First-principles data

formula; space group; system; theory; remark; surface energy σ [J m-2]
hexagonal Sb₂Te(01-11); No. 164; -; r2SCAN+rVV10; -; 0.5
Cu5Ga9Se16; P-4m2; (001) surface; DFT (r2SCAN); -; 0.4
B1 calcium telluride(100); -; -; r2SCAN+rVV10; -; 0.5
GaVRu₂(331); No. 225; -; DFT (r2SCAN); -; 2.9
GaSc₃N(210); No. 221; -; r2SCAN+rVV10; -; 2.1
Nd₃IO₇(110); No. 20; -; DFT (r2SCAN); perhaps lowered by a distortion; 0.7
PbMgCa(013); No. 62; -; DFT (r2SCAN); -; 0.7
AlFe₃Mn₄(001); No. 71; -; DFT (r2SCAN); -; 2.2
GaMg₂AgSe₄(211); No. 121; -; DFT (r2SCAN); -; 0.6
VNb₂C₂(11-1); No. 15; -; DFT (r2SCAN); -; 2.4
Cd₂PdLa(131); No. 63; -; DFT (r2SCAN); -; 1.0
Zr4BN3; Cmcm; (101) surface; DFT (r2SCAN); -; 1.8
Fe₈VO₃₂P₇(101); No. 1; -; r2SCAN+U; perhaps lowered by a distortion; 0.7
HgCu₂SiTe₂Se₂(100); No. 5; -; r2SCAN+rVV10; -; 0.4
Pd₆La₂P₃(11-20); No. 189; -; DFT (r2SCAN); -; 1.2
defect chalcopyrite Al₂HgSe₄(101); -; -; r2SCAN+rVV10; may be polar; 0.6